Σ3(111) GB in pure Mo
functional: r2SCAN
specific grain-boundary energy: 2.06 J/m2
grain boundary expansion: 0.283 Å
GB resistance-area product (RA): 0.748 fΩ m²